Task: estimate the HISS+SOC result for La2PdCuGe2 in P-6m2, #187.
Answer: calculated bandgap energy 0.0 eV

Q: What does DFT-PBEsol give for tetragonal LaVO4 in I4_1/amd, #141?
A: The formation energy is -3.1 eV/atom.

Task: estimate the DFT (LDA) result for WNi3In2 in P4/mmm (remark: without LO-TO splitting).
Answer: ω_max(Γ) 233 cm-1

Task: estimate the DFT-PBEsol result for Nb5Ir in Cmmm.
Answer: Debye temperature from elastic constants 367.9 K

Q: What does DFT-r2SCAN give for PdF4 in Fdd2, #43 ((001) plane strained biaxially by +2.4%)?
A: The out-of-plane strain normal to (001) is -3.096 %.

Q: What does DFT-r2SCAN give for Ag2CuRu in I-4m2, #119?
A: The average DOS within approximately ±0.2 eV of the Fermi level is 0.662 states/eV per atom, the Fermi velocity averaged over the Fermi surface is 3.455 10⁵ m/s, the spin polarization near the Fermi level is -59.90 %, the maximum spin magnetic moment on a single atom is 1.829 μB, the polarization-averaged intraband plasma energy is 5.210 eV and the basal-plane Drude plasma energy ħω_p is 5.085 eV.

Q: What does DFT (LDA) give for LiCa2PSe in P4/mmm, #123?
A: The average electron effective mass is 0.16 m0.

Task: estimate the PET-MAD-S 1.6 (machine-learned potential) result for AgCuIn in I4mm, #107 (-4.5% equibiaxial strain in (100), other strain components zero) (remark: without LO-TO splitting).
Answer: ω_max(Γ) 200 cm-1

Task: estimate the DFT-r2SCAN result for Ti2NbAu in P4/mmm, #123 (remark: without LO-TO splitting).
Answer: ω_max(Γ) 263 cm-1

Q: What does DFT-PBEsol give for In3Al4P4As3 in R3m, #160 (pressure: 1 GPa)?
A: The atomic volume is 23 Å^3/atom.

Task: estimate the CHGNet 0.3.0 (machine-learned potential) result for ordered Sr0.5Ca0.5La2InN in I4/mmm, #139 (uniaxially strained by +1.2% along [110]).
Answer: lowest q = 0 optical phonon frequency ν_opt (minus sign if imaginary) -301.3 cm-1

Q: What does DFT (LDA) give for Ru3Pt2Ni in P4/mmm?
A: The average DOS within approximately ±0.2 eV of the Fermi level is 1.282 states/eV per atom.

Q: What does N12 give for ordered Sn0.25Ge0.25Si0.5O2 in P2/m, #10?
A: The average electron effective mass is 0.35 m0.

Task: estimate the DFT-PBEsol result for TiWAl in Cmcm, #63 (in the VWAl lattice).
Answer: average DOS within approximately ±0.2 eV of the Fermi level 0.775 states/eV per atom, polarization-averaged intraband plasma energy 4.720 eV and product of resistivity and electron mean free path, averaged over directions 8.941 10⁻¹⁶ Ω m²

Q: What does DFT-r2SCAN give for Ba2TiSnO6 in Fm-3m, #225 (pressure: 1.5 GPa) (remark: without LO-TO splitting)?
A: The ω_max(Γ) is 768 cm-1.

Q: What does r2SCAN+rVV10 give for Mo2CrMn3 in R-3m (-0.5% biaxial strain in the (0001) plane)?
A: The atomic volume is 12 Å^3/atom.

Task: estimate the DFT-PBEsol result for NaLa2TaO6 in P21/c.
Answer: ε(0) 28

Task: estimate the PBE0-1/3 result for HfSnS4 in P3m1, #156 ((0001) plane strained biaxially by -0.75%).
Answer: calculated minimum vertical band gap 3.832 eV

Q: What does DFT-PBEsol give for BaLaPd2 in P4/mmm, #123 (remark: without LO-TO splitting)?
A: The ω_max(Γ) is 131 cm-1.

Task: estimate the DFT-PBEsol result for ordered Ti0.2Zr0.8 in R-3m, #166.
Answer: atomic volume 21 Å^3/atom

Q: What does DFT-PBEsol give for Zr3Te in Pm-3m, #221 (in the Ti3Te lattice) (remark: doubtful)?
A: The Fermi velocity averaged over the Fermi surface is 4.265 10⁵ m/s.

Task: estimate the WC result for Na3H2At in I4/mmm, #139 ((001) plane strained biaxially by +1%).
Answer: calculated bandgap energy 3.1 eV

Task: estimate the r2SCAN+D3(BJ) result for Ga3Al3TeSe2S3 in P31m, #157 ((0001) plane strained biaxially by -1%).
Answer: calculated bandgap energy 1.7 eV

Q: What does DFT-r2SCAN give for Lu4SnC2P in P-6m2?
A: The atomic volume is 19 Å^3/atom.